Computed values

With HSE06, we obtain for Pca2₁ HfO₂ with Al on 6.25% and Mo on 3.12% of the cation sites (at zero stress, single quasirandom Hf₂₉Al₂MoO₆₄ supercell without domain walls, tensor axes: 1 long axis, 3 along P (P = 0 in fluorite)) (remark: not checked against measurements) an elastic modulus C11 of 251 GPa, an elastic modulus C22 of 388 GPa, an elastic modulus C33 of 387 GPa, an elastic modulus C23 of 123 GPa, an elastic modulus C13 of 61 GPa and an elastic modulus C12 of 98 GPa. With r²SCAN+rVV10, we obtain for polar orthorhombic (Pca21) HfO2 with Si on 6.25% of the cation sites and Sn on 6.25% of the cation sites (stress-free, one quasi-random Hf28Si2Sn2O64 cell, single domain, axis 1 the long one and 3 along the polarization as counted from fluorite) (remark: not checked against measurements; the polar phase is strongly distorted) an elastic modulus C11 of 240 GPa, an elastic modulus C22 of 397 GPa, an elastic modulus C33 of 368 GPa, an elastic modulus C23 of 144 GPa, an elastic modulus C13 of 56 GPa and an elastic modulus C12 of 121 GPa. Calculations on Pca2₁ ZrO₂ with Y on 6.25% and Mo on 3.12% of the cation sites (at zero stress, single quasirandom Zr₂₉Y₂MoO₆₄ supercell without domain walls, tensor axes: 1 long axis, 3 along P (P = 0 in fluorite)) with HSE06 (remark: not checked against measurements) yield an elastic modulus C11 of 279 GPa, an elastic modulus C22 of 365 GPa, an elastic modulus C33 of 372 GPa, an elastic modulus C23 of 115 GPa, an elastic modulus C13 of 76 GPa and an elastic modulus C12 of 98 GPa. Calculations on Pca2₁ Hf₀.₅Zr₀.₅O₂ with La on 6.25% and Ta on 6.25% of the cation sites ((001) film with ε_xx = ε_yy = +2% in the film plane, one quasirandom Hf₁₄Zr₁₄La₂Ta₂O₆₄ supercell, monodomain, index 1 for the long axis, index 3 for the polarization direction relative to fluorite) with r2SCAN (remark: not checked against measurements) yield an elastic modulus C11 of 0.0 GPa, an elastic modulus C22 of 297 GPa, an elastic modulus C33 of 307 GPa, an elastic modulus C23 of 70 GPa, an elastic modulus C13 of -25 GPa and an elastic modulus C12 of -39 GPa. With r²SCAN+rVV10, we obtain for Hf₀.₅Zr₀.₅O₂:Pr (Pca2₁, 6.25% cation-site substitution, 1.56% of O sites vacant for charge balance) (at zero stress, single quasirandom Hf₁₅Zr₁₅Pr₂O₆₃ supercell without domain walls, tensor axes: 1 long axis, 3 along P (P = 0 in fluorite)) (remark: not checked against measurements) an elastic modulus C11 of 361 GPa, an elastic modulus C22 of 369 GPa, an elastic modulus C33 of 365 GPa, an elastic modulus C23 of 122 GPa, an elastic modulus C13 of 111 GPa and an elastic modulus C12 of 142 GPa. With r²SCAN+rVV10, we obtain for w-ZnO with 12.5% Sc and 6.25% compensating vacancies on the cation sublattice (single-domain, fully relaxed Zn₃₉Sc₆O₄₈ supercell, one special quasi-random structure) (remark: not checked against measurements) an elastic modulus C11 of 174 GPa, an elastic modulus C12 of 113 GPa, an elastic modulus C13 of 93 GPa, an elastic modulus C33 of 142 GPa and an elastic modulus C44 of 34 GPa. Calculations on Pca2₁ ZrO₂ with Ba on 6.25% and Nb on 12.5% of the cation sites (at zero stress, single quasirandom Zr₂₆Nb₄Ba₂O₆₄ supercell without domain walls, tensor axes: 1 long axis, 3 along P (P = 0 in fluorite)) with HSE06 (remark: not checked against measurements) yield an elastic modulus C11 of 193 GPa, an elastic modulus C22 of 311 GPa, an elastic modulus C33 of 285 GPa, an elastic modulus C23 of 83 GPa, an elastic modulus C13 of 29 GPa and an elastic modulus C12 of 59 GPa. Calculations on Pca2₁ HfO₂ with Y on 12.5% and Mo on 6.25% of the cation sites (at zero stress, single quasirandom Hf₂₆Y₄Mo₂O₆₄ supercell without domain walls, tensor axes: 1 long axis, 3 along P (P = 0 in fluorite)) with r²SCAN+rVV10 (remark: not checked against measurements) yield an elastic modulus C11 of 325 GPa, an elastic modulus C22 of 367 GPa, an elastic modulus C33 of 368 GPa, an elastic modulus C23 of 120 GPa, an elastic modulus C13 of 96 GPa and an elastic modulus C12 of 124 GPa. Calculations on w-ZnO with 8.33% Sc and 4.17% compensating vacancies on the cation sublattice (single-domain, fully relaxed Zn₄₂Sc₄O₄₈ supercell, one special quasi-random structure) with HSE06 (remark: not checked against measurements) yield an elastic modulus C11 of 188 GPa, an elastic modulus C12 of 109 GPa, an elastic modulus C13 of 87 GPa, an elastic modulus C33 of 113 GPa and an elastic modulus C44 of 41 GPa. With HSE06, we obtain for polar orthorhombic (Pca21) Hf0.25Zr0.75O2 with Ga on 6.25% of the cation sites and compensating vacancies on 1.56% of the O sites (stress-free, one quasi-random Zr23Hf7Ga2O63 cell, single domain, axis 1 the long one and 3 along the polarization as counted from fluorite) (remark: not checked against measurements) an elastic modulus C11 of 302 GPa, an elastic modulus C22 of 392 GPa, an elastic modulus C33 of 400 GPa, an elastic modulus C23 of 131 GPa, an elastic modulus C13 of 89 GPa and an elastic modulus C12 of 117 GPa. With LDA, we obtain for polar orthorhombic (Pca21) HfO2 with Li on 6.25% of the cation sites and compensating vacancies on 4.69% of the O sites (stress-free, one quasi-random Hf30Li2O61 cell, single domain, axis 1 the long one and 3 along the polarization as counted from fluorite) (remark: not checked against measurements) an elastic modulus C11 of 328 GPa, an elastic modulus C22 of 387 GPa, an elastic modulus C33 of 399 GPa, an elastic modulus C23 of 135 GPa, an elastic modulus C13 of 112 GPa and an elastic modulus C12 of 141 GPa. With r2SCAN, we obtain for wurtzite-structure GaN containing 25 at.% strontium and 25 at.% titanium relative to total cations (single-domain, fully relaxed Ga₂₄Sr₁₂Ti₁₂N₄₈ supercell, one special quasi-random structure) (remark: not checked against measurements) an elastic modulus C11 of 207 GPa, an elastic modulus C12 of 114 GPa, an elastic modulus C13 of 95 GPa, an elastic modulus C33 of 197 GPa and an elastic modulus C44 of 58 GPa.